DFT results

Within r²SCAN, a Zn atom (bonded to 4 O; to 5 O without the defect; 2.31 Å from the defect) at an O vacancy holding one H (charge +1; as H on metal; the missing O was bonded to 1 In and 3 Zn; nearest metals Zn at 1.9 Å, Zn at 1.9 Å, Zn at 2.3 Å, In at 2.4 Å and Ga at 3.6 Å) in amorphous InGaZnO4 (cooled at 270 K/ps) (remark: such values missed their lab check; a learned potential made the glass) is found to have a quadrupole coupling C_Q of ⁶⁷Zn of 32.0 MHz and a field-gradient asymmetry η of 0.68.
A Zn atom (bonded to 4 O; 2.92 Å from the defect) at an O vacancy (charge +2; the missing O was bonded to 2 In and 2 Zn; nearest metals Zn at 2.4 Å, In at 2.4 Å, In at 2.4 Å, Zn at 2.9 Å and Zn at 3.4 Å) in In-Ga-Zn oxide (amorphous, 1:1:4 metal atomic ratio) was studied in LAK on r2SCAN geometries (remark: such values missed their lab check; a learned potential made the glass), where its quadrupole coupling C_Q of ⁶⁷Zn equals -20.1 MHz.
Within LAK on r2SCAN geometries, a Zn atom (bonded to 3 O and 1 H; to 4 O without the defect; 1.71 Å from the defect) at an O vacancy holding two H (charge 0; as two H on metals; the missing O was bonded to 2 Ga and 1 Zn; nearest metals Ga at 1.9 Å, Ga at 2.0 Å, Zn at 2.2 Å, Ga at 3.1 Å and Ga at 3.2 Å) in In-Ga-Zn oxide (amorphous, 1:3:2 metal atomic ratio) (remark: such values missed their lab check; a learned potential made the glass) is found to have a quadrupole coupling C_Q of ⁶⁷Zn of 19.8 MHz.
A Zn atom (bonded to 4 O; 3.47 Å from the defect) at an O vacancy holding one H (charge +1; as H on metal; the missing O was bonded to 2 In and 2 Zn; nearest metals In at 1.9 Å, Zn at 2.5 Å, In at 2.6 Å, Zn at 3.0 Å and Zn at 3.4 Å) in In-Ga-Zn oxide (amorphous, 1:1:2 metal atomic ratio) was studied in LAK on r2SCAN geometries (remark: such values missed their lab check; a learned potential made the glass), where its quadrupole coupling C_Q of ⁶⁷Zn equals 28.8 MHz.
A Zn atom (bonded to 4 O; 3.72 Å from the defect) at an O vacancy (charge 0; the missing O was bonded to 2 In and 2 Zn; nearest metals Zn at 1.6 Å, Zn at 1.8 Å, In at 1.9 Å, In at 2.8 Å and Zn at 2.9 Å) in amorphous oxide of In and Zn in the atomic ratio 1:3 was studied in LAK on r2SCAN geometries (remark: such values missed their lab check; a learned potential made the glass), where its quadrupole coupling C_Q of ⁶⁷Zn equals -19.1 MHz.
A Zn atom (bonded to 5 O at 1.97 to 2.50 Å) in In-Ga-Zn oxide (amorphous, 4:2:3 metal atomic ratio) (defect-free, melt-quenched sample 6) was studied in r2SCAN with semicore states (remark: such values missed their lab check; a learned potential made the glass), where its quadrupole coupling C_Q of ⁶⁷Zn equals 32.9 MHz.